α-cristobalite SiO2(101) with 4.9 single silanols per nm², reaction O-H* + POCl3 → O-POCl2* + HCl (first ligand exchange), 1.63 nm² cell by r²SCAN+rVV10 => theoretical gap of the thin slab with its surface states (before the step) 6.71 eV, theoretical gap of the thin slab with its surface states (at the transition state) 4.09 eV, theoretical gap of the thin slab with its surface states (after the step, with any gaseous product gone) 5.81 eV
Al$_{2}$MgO$_{4}$ spinel (Fd-3m), point defect K$_{\mathrm{Mg}}$, Δμ$_{i}$ = 0 for all elements, relative to the elemental phases by rev-vdW-DF2 with HSE06 band edges (remark: not converged with the cell's size; not checked against measurements) => formation energy with Fermi level in mid gap 5.80 eV, most stable charge with Fermi level in mid gap -1 e
hydrogen interstitial (H_i) in the vicinity of the monolayer WS$_{2}$/a-HfO$_{2}$ interface, monolayer WS$_{2}$, 0.4 Å from interface 1, O CN = 1 at q = +1, Hf CN = 1 at q = -1 by HSE06+D3(BJ) (remark: one site in one model; a metastable level; its depth differs with its charge; this method missed its lab check; includes rebonding) => vertical level above valence band of monolayer WS2 (charge 0 to -1) 1.99 eV, relaxation energy after the vertical transition (charge 0 to -1) 1.35 eV, mass-weighted displacement ΔQ between the charge states (0/-1) 9.4 amu^½ Å
the reaction Ti(CH3)Cp2* → TiCp2* + CH3* on Si-terminated TiSi(210) (axes b < c < a) by harmonic transition-state theory on r²SCAN+rVV10//rev-vdW-DF2 (remark: the same calculation in rev-vdW-DF2 missed its lab check on barriers; the surface itself rearranges; only an estimate, as no saddle converged) => log10 of the forward rate constant in s⁻¹ (200 °C) 3.7, log10 of the forward rate constant in s⁻¹ (300 °C) 5.3, log10 of the forward rate constant in s⁻¹ (400 °C) 6.4, log10 of the backward rate constant in s⁻¹ (300 °C, per site at unit coverages) 5.4
β-Si3N4(0001) with 6.0 OH and 6.0 NH per nm², etch step (*N)2(*NH)SiF + HCl(g) → (*N)(*NH)SiClF + *NH (HCl breaking the Si-N back bond (to *N)), 1.50 nm² cell by RPBE//r²SCAN+rVV10 (remark: r2SCAN+rVV10 missed its lab check on barriers; the surface is metastable, as it has a lower form) => activation barrier (from the adsorbed state) 2.00 eV, reverse barrier 0.25 eV
Cu on Ga's site near the interface of amorphous SiO2 on amorphous InGaZnO4, 2.8 Å into the amorphous InGaZnO4 from interface 1 by HISS (remark: one site in one model; includes a wider rearrangement of the stack; involves a charge at which the stack's own anions bond to each other) => transition level above valence band of amorphous InGaZnO4 (+1/-1) 1.47 eV
amorphous In-Zn oxide (In:Zn = 5:1), In atom (neighbours O at 2.13, 2.17, 2.19, 2.20 and 2.37 Å; H at 1.91 Å; nearest metal Zn at 2.75 Å; 1.91 Å from the defect) at interstitial H (charge -1; as H on metal; nearest metals In at 1.9 Å, In at 1.9 Å, In at 3.2 Å, In at 3.2 Å and In at 3.5 Å) by r2SCAN meta-GGA (remark: such values missed their lab check, which had only other elements; a learned potential made the glass; usually not the lowest form at this charge; includes a lasting rearrangement of the glass) => quadrupole coupling C_Q of ¹¹⁵In 193 MHz, field-gradient asymmetry η 0.70
non-crystalline Si$_{2}$N$_{2}$O with functional groups at areal densities of 1.7 nm⁻² (NH$_{2}$), 3.4 nm⁻² (OH) and 3.4 nm⁻² (NH), etch step (*N)(*O)2Si(NH2) + HF(g) + H2O(g) → (*O)2SiF(NH2) + *NH + H2O(g) (HF breaking the Si-N back bond, with H2O as the proton's relay), at the silicon atom that originally has 1.63 and 1.64 Å Si-O bonds and 1.71 and 1.72 Å Si-N bonds, losing the 1.72 Å bond, 1.18 nm² per cell by RPBE//r²SCAN+rVV10 (remark: r2SCAN+rVV10 missed its lab check on barriers; a higher saddle may lie on the way; its edge-sharing tetrahedra may be unusually reactive; one patch of a glass that a learned potential made; one site of one small amorphous model; the surface is metastable, as it has a lower form) => activation barrier (from the adsorbed state) 1.45 eV, transition-state energy (relative to the separated reactants) 0.55 eV, reverse barrier (from an intermediate) 1.04 eV
regular Zr-O bond near the o-Hf$_{0.5}$Zr$_{0.5}$O$_{2}$(100)/a-SiO$_{2}$ interface, 0.6 Å into the orthorhombic Hf0.5Zr0.5O2 from interface 1, total charge 0, reaction: Zr-O + H2 → Zr-H + H-O by HISS (remark: one path at one site in one model; not checked against measurements) => energy of the initial state relative to the neutral site alone and H2 in the gas 0.15 eV, energy of the transition state relative to the neutral site alone and H2 in the gas 1.73 eV, energy of the final state relative to the neutral site alone and H2 in the gas 0.79 eV
a bilayer of GaSe-type In2SSe (S-In-In-Se from the bottom) on InSe in AbbA BaaB stacking, sites lettered from the bottom, anions in capitals, strained to a common lattice by HSE06 on r²SCAN+rVV10 geometries (remark: not checked against measurements) => theoretical band gap 1.95 eV
heterobilayer of PtSSe over SnS$_{2}$, stacked AbC AcB, with atomic planes Se, Pt, S from the bottom up in the upper layer, registry given bottom first, anions in caps, strained to a shared lattice constant a by rev-vdW-DF2 with spin-orbit coupling (remark: not checked against measurements) => theoretical band gap 0.40 eV
an O vacancy with added H near the interface of SiO2 on the polar faces of GaN, 2.5 Å into the amorphous SiO2 from interface 1, the Ga face, (0001), of GaN against SiO2 by r2SCAN meta-GGA (remark: one site in one model; not checked against measurements) => binding energy (positive if bound) relative to a free H atom (charge 0 before and after) 1.89 eV
second intermediate in the aqueous cleavage of the Ti-O bond of TiF3-OSi(OH)3 (a cluster model of a silicate of Ti) by HF with H3O⁺, 3 further explicit waters, etchant at 1 mol/L, its parts already together, a path on which the metal first binds the new group; at this point: with the bond whole and a new group other than water on the metal by B3LYP-D4/C-PCM => Ti-O distance (bond to the leaving group) 2.300 Å
bare Nb(110), ordered monolayer of the phosphonic acid C8H19O3P (R-PO(OH)2 → RPO3H* + ½ H2, R = octyl) by r²SCAN+rVV10 on rev-vdW-DF2 geometries (remark: this kind of calculation missed its lab check) => packing density with the lowest energy per molecule (out of 3.72, 4.34 and 5.21) 3.72 molecules/nm²
gas-phase reaction MoH2Cp2 + SiCl(OSiH3)3 → MoHCp2Cl + SiH(OSiH3)3, second reactant: a molecular model of a chloride; surface modeled: silica by ωB97X-D3(BJ) => activation entropy at 298 K and 1 bar (from separated reactants, singlet path) -213.3 J/(mol K), zero-point contribution to the activation enthalpy (from separated reactants, singlet path) 7.5 kJ/mol
alpha-Al$_{2}$O$_{3}$ (R-3c), point defect Pt$_{\mathrm{Al}}$, spin state with total moment 1 μB for defect charge +2 and 0 μB for defect charge +1 by r2SCAN meta-GGA (remark: one charge would lose its carrier to a band; such values missed their lab check) => effective phonon energy (charge +2, along the +2/+1 configuration coordinate) 59 meV, relaxation energy (charge +1, from the geometry of charge +2) 0.72 eV, Huang Rhys factor (charge +1, from the geometry of charge +2) 8.2, effective phonon energy (charge +1, along the +2/+1 configuration coordinate) 72 meV, emission width at 0 K (electron capture at charge +2) 0.63 eV
gas-phase formation of AlClF2 and HCl from AlCl2F and HF by protonolysis by transition-state theory with Eckart tunneling on ωB97M-V//ωB97X-D3(BJ) (remark: this method missed its lab check on rates; in ωB97M-V at 300 °C it's limited by collisions, so only an upper bound; overstated, as the saddle lies below the reactants) => log10 of the rate constant in cm³ molecule⁻¹ s⁻¹ (100 °C, high-pressure limit) -9.3, log10 of the rate constant in cm³ molecule⁻¹ s⁻¹ (200 °C, high-pressure limit) -9.3, log10 of the rate constant in cm³ molecule⁻¹ s⁻¹ (300 °C, high-pressure limit) -9.5, log10 of the rate constant in cm³ molecule⁻¹ s⁻¹ (400 °C, high-pressure limit) -9.8
gaseous BH(OH), name: hydrido(hydroxo)boron by binary-encounter-Bethe (BEB) theory on G0W0 levels//ωB97X-D3(BJ) (remark: not checked against measurements) => electron energy at the peak of the ionization cross section 78 eV
non-crystalline Ga-Zn oxide of metal composition Ga:Zn = 5:1, O atom (neighbours Ga at 1.81 Å (which has 4 O), Ga at 1.85 Å (5 O), Zn at 1.95 Å (4 O); 3.09 Å from the defect) at an O vacancy holding one H (charge 0; as H on metal; the missing O was bonded to 2 Ga and 2 Zn; nearest metals Zn at 1.8 Å, Ga at 1.9 Å, Ga at 2.0 Å, Zn at 2.2 Å and Ga at 3.3 Å) by HSE06 on r²SCAN geometries (remark: a learned potential made the glass; it may ionize in a larger cell; this form is never the stable one in HSE06) => net s spin on the atom (in its PAW sphere) 0.007 electrons, net p spin on the atom (in its PAW sphere) 0.048 electrons
m-ZrO$_{2}$, nearest-neighbor Cl$_{\mathrm{O}}$–Si$_{\mathrm{Zr}}$ pair, charge 0, spin 1/2, on the O site with 3 Zr at a mean 2.09 Å, about C1 symmetry, nucleus: Zr with 6 O at 2.11 to 2.30 Å and 1 Cl at 2.54 Å, with the most spin by DD-PBE0 on HSE06 geometries (remark: this charge is never the stable one) => net spin on the atom (in its Voronoi cell) 0.341 electrons
the aqueous conversion of [SiO(C6H5O)(OH)2]⁻ (tetrahedral, singlet, ligand bound by 1 phenolic O) to [Si(C6H5O)(OH)4]⁻ (trigonal bipyramidal, singlet, ligand bound by 1 phenolic O), balanced by liquid water; ligand, in any protonation state: phenolate by PBE0-D3(BJ)/SMD//B3LYP-D4 with no outer waters (remark: not checked against measurements) => standard Gibbs energy change at 25 °C 2.6 kJ/mol
NH$_{3}$ on Br-precovered Mo(321) (6.3 Br/nm²), cell cross-section 1.11 nm^2 by rev-vdW-DF2 (remark: the layer rearranges into a higher form than its reference, and a lower one may exist) => net Bader charge on the adsorbate 0.08 e, work function change on adsorption -0.16 eV, highest harmonic wavenumber of the adsorbate 3420 cm-1
Mg substituting for Mo at the coincidence interface of tetragonal MoSi2(110) with Ti-terminated TiN(111), one solute atom per 0.71 nm², matched at 4:9 surface cells, rotated by 0.1°, TiN strained by 0.9% and 0.6% by RPBE (remark: the same calculation in r2SCAN missed its lab check; an idealized interface, with no sites tried inside the TiN; the conductor would break within itself first) => Rice-Wang change in the work of separation per solute atom (negative if embrittling) (solute on the TiN fracture surface) -0.75 eV
gas-phase reaction of Rh(CH$_{2}$CHCH$_{2}$)(CO) with N$_{2}$H$_{4}$ giving the oxidative-addition product Rh(CH$_{2}$CHCH$_{2}$)(NH$_{2}$)$_{2}$(CO) by ωB97X-D3(BJ) (remark: spin-contaminated) => activation entropy at 298 K and 1 bar (from separated reactants, singlet path) -173.3 J/(mol K), zero-point contribution to the activation enthalpy (from separated reactants, singlet path) -4.0 kJ/mol
HCOOH* → CHOH* + O* on Ru(0001) with 1.9 nm⁻² of preadsorbed 1,3-cyclohexadiene, 1.59 nm² cell, chd: 1,3-cyclohexadiene by harmonic transition-state theory on optB88-vdW//rev-vdW-DF2 (remark: the same calculation in rev-vdW-DF2 missed its lab check on clean surfaces' barriers; an adsorbed state may be short-lived) => log10 of the backward rate constant in s⁻¹ (300 °C, per site at unit coverages) 1.5
4H-SiC (P6$_{3}$mc), defect pair of a Cl dopant on a C site and a vanadium dopant on a Si site, 4H polytype, charge +3, spin 1/2, on the quasi-cubic site of C and the quasi-cubic site of Si, about Cs symmetry, nucleus: C with 3 Si at 1.86 to 1.87 Å and 1 V at 1.95 Å, 1.95 Å from the atom with the most spin, mean of 2 alike by r²SCAN on HSE06 geometries (remark: in a test radical the isotropic part was over 25% off the all-electron value) => isotropic ¹³C hyperfine coupling a -9.11 MHz, axial ¹³C hyperfine coupling b (A∥ = a + 2b) 3.41 MHz
Si(100)-(2×1) with one OH and one H on each dimer, all OH on the same side of the dimer row, etch step (*Si)2(*SiH)Si(OH) + HBr(g) → (*Si)2(*SiH)SiBr + H2O(g) (HBr replacing OH), 1.18 nm^2 surface supercell by ωB97M-V//r²SCAN+rVV10 with a CCSD(T) cluster correction (remark: r2SCAN+rVV10 missed its lab check on barriers; a higher saddle may lie on the way; the saddle covers only a later part of the step; the surface is metastable, as it has a lower form) => activation barrier (from the adsorbed state) 0.49 eV
amorphous InGaZnO_x (In/Ga/Zn molar ratio 3/2/1), O atom (bonded to 3 In and 1 Ga; 2.68 Å from the defect) at an O vacancy holding one H (charge -1; as H on metal; the missing O was bonded to 3 In; nearest metals In at 1.9 Å, In at 2.0 Å, In at 2.4 Å, In at 3.0 Å and Ga at 3.5 Å) by HSE06 on r²SCAN geometries (remark: such values missed their lab check; a learned potential made the glass; metals trap two of the electrons, and in HSE06 such forms are almost never as stable as charge +1; the sign means little, as η is near 1) => quadrupole coupling C_Q of ¹⁷O 2.14 MHz
the aqueous cleavage of the Si-N bond of Si(NH2)2(OH)-NHSiH3 (a cluster model of silicon nitride) by HF, 6 further explicit waters, etchant at 1 mol/L, associative path by r²SCAN-D4/SMD//B3LYP-D4 (remark: this method missed its lab check; probably overstates the barrier, as another protonated group would leave first; ωB97M-V's Si-N barriers are far below those from measured etch rates) => Gibbs energy barrier at 25 °C (largest rise from the reactants or any minimum reached first) 38.3 kJ/mol, log10 of the Eyring rate per bond in s⁻¹ (25 °C, 1 mol/L of etchant) 6.1
HfSiO4 (I41/amd), Ti on Hf's site next to a vacancy of Si, charge -1, spin 1/2, about C2v symmetry, nucleus: Si with 4 O at 1.62 to 1.64 Å, 4.28 Å from the atom with the most spin, mean of 2 alike by DD-PBE0 on HSE06 geometries => net spin on the atom (in its Voronoi cell) 0.000 electrons
aqueous oxidation of the Si-As bond of SiH2(OH)-AsH2 (a cluster model of arsenic-doped silicon) by H2O2 with HF, 3 extra explicit H2O, preassociated etchant at 1 mol/L, multistep oxidation by r²SCAN-D4/SMD//B3LYP-D4 (remark: this method missed its lab check) => Gibbs energy of the reactant complex relative to the separated reactants (25 °C) 14.1 kJ/mol, Gibbs energy of the intermediate relative to the separated reactants (adduct, 25 °C) 49.2 kJ/mol, Gibbs energy of the second transition state relative to the separated reactants (As-O forms, Si-As breaks, O-O breaks and 2 H transfers, 25 °C) 45.8 kJ/mol, Gibbs energy of the product complex relative to the separated reactants (25 °C) -374.0 kJ/mol
InP (F-43m), ordered alloy with silicon at a site fraction x = 1/8 on the indium sublattice, In$_{7}$SiP$_{8}$ (F-43m), uncharged cell, stretched in the [111] direction with all other strains free to relax by r2SCAN meta-GGA => strain energy (at 15% tensile strain) 135.6 meV/atom, strain energy (at 15.6% tensile strain) 145.7 meV/atom, strain energy (at 16.2% tensile strain) 156.2 meV/atom, strain energy (at 17.5% tensile strain) 177.2 meV/atom, strain energy (at 20% tensile strain) 220.3 meV/atom, strain energy (at 22.5% tensile strain) 258.7 meV/atom